Task: estimate the rVV10 result for In2Al4Se3S3 in Cm.
Answer: E_form -0.74 eV/atom

Task: estimate the LDA result for Zr2Co2NiPd in C2/m (remark: doubtful: it includes the strain energy of another functional's geometry).
Answer: E_form -0.42 eV/atom

Task: estimate the N12 result for Ca2ScNbO6 in Fm-3m, #225.
Answer: E_form -2.96 eV/atom

Q: What does r2SCAN give for K5RbAu4BrCl in Imm2, #44?
A: The E_form is -0.90 eV/atom.

Q: What does MS2 give for Ag5Se in P-62m (remark: doubtful: it includes the strain energy of another functional's geometry)?
A: The E_form is 0.05 eV/atom.

Task: estimate the optB88-vdW result for Ti3Pt3GeSi2 in Imm2, #44 (remark: doubtful: it includes the strain energy of another functional's geometry).
Answer: E_form -0.88 eV/atom

Q: What does MACE-MPA-0 (machine-learned potential) give for GeNi3Si2 in P4mm, #99?
A: The E_form is -0.22 eV/atom.

Q: What does PBEsol give for PtRh2Cd in Cmmm, #65?
A: The E_form is -0.02 eV/atom.

Task: estimate the PBEsol result for LaAlPAs in Cm, #8.
Answer: E_form -0.78 eV/atom

Q: What does r2SCAN give for Y3ScAl4Ge4 in Cm?
A: The E_form is -0.71 eV/atom.

Q: What does r2SCAN give for Sc4AlIn3O12 in P-1, #2?
A: The E_form is -2.92 eV/atom.

Task: estimate the r²SCAN+D3(BJ) result for TaMoSSe3 in P3m1, #156.
Answer: E_form -0.92 eV/atom